CsLaCdSe3 in Cmcm
functional: r2SCAN+rVV10
bulk modulus: 24 GPa

RuLuB2 in Pnma
functional: DFT-PBEsol
bulk modulus: 211 GPa

Zr3HfCN3 in Pm-3m
functional: DFT-r2SCAN
bulk modulus: 261 GPa

Hf2CAs in P63/mmc
functional: DFT-PBEsol
bulk modulus: 180 GPa

orthorhombic antiperovskite Sr3SiO
functional: r2SCAN+rVV10
bulk modulus: 52 GPa

Al3GaFe4 in Pmmm
functional: DFT-r2SCAN
bulk modulus: 141 GPa

NiNb2O6 (nickel niobate) in C2/c
functional: r2SCAN+U+rVV10
bulk modulus: 46 GPa

Ta2N (ditantalum nitride) in P-31m
functional: r2SCAN+rVV10
bulk modulus: 308 GPa
lab value: Ta2N (phase not stated): bulk modulus 360 GPa

Ga8Gd7LaO24 in Cm
functional: DFT-r2SCAN
bulk modulus: 194 GPa

Pb5La2 in Cmmm
functional: r2SCAN+rVV10
bulk modulus: 55 GPa

ZnCu6Ge in P4/mmm
functional: r2SCAN+rVV10
bulk modulus: 155 GPa

CuNd2Te4 in P21
functional: r2SCAN+rVV10
bulk modulus: 54 GPa

CuDyGe in P63mc
functional: DFT-r2SCAN
bulk modulus: 92 GPa

DyBa2SbO6 in Fm-3m
functional: DFT-r2SCAN
bulk modulus: 147 GPa

Pt4Rh5 in I4/mmm
functional: DFT-r2SCAN
bulk modulus: 279 GPa

Mo10Na6O33 in P-1
functional: DFT-r2SCAN
bulk modulus: 42 GPa

BiYTe3 in R3m
functional: r2SCAN+rVV10
bulk modulus: 30 GPa

TiSmO3Cl in C2/m
functional: r2SCAN+rVV10
bulk modulus: 102 GPa

Sc2GeSe4 in Fd-3m
functional: r2SCAN+rVV10
bulk modulus: 57 GPa

RbO6 in C2/c
functional: DFT-r2SCAN
bulk modulus: 17 GPa

Cd2Ag3Ba in P6/mmm
functional: DFT-r2SCAN
bulk modulus: 56 GPa

Sr3Bi2O in Cmcm
functional: DFT-r2SCAN
bulk modulus: 37 GPa

SrLi4P2 in R-3m
functional: r2SCAN+rVV10
bulk modulus: 45 GPa

SnNi7Ba8F32 in P1
functional: r2SCAN+U
bulk modulus: 63 GPa

Sc5Se8 in C2/m
functional: r2SCAN+rVV10
bulk modulus: 49 GPa

TcV3B4 in Imm2
functional: DFT-r2SCAN
bulk modulus: 303 GPa

La2Cu2Al in Immm
functional: DFT-r2SCAN
bulk modulus: 56 GPa

WTi in Fd-3m
functional: DFT-r2SCAN
bulk modulus: 180 GPa

PdTlF6 in P-1
functional: r2SCAN+rVV10
bulk modulus: 43 GPa

InGd3O6 in R-3
functional: r2SCAN+rVV10
bulk modulus: 151 GPa

GdRh in Pm-3m
functional: DFT-r2SCAN
bulk modulus: 109 GPa

NiRh4Ge2 in Pnma
functional: DFT-r2SCAN
bulk modulus: 217 GPa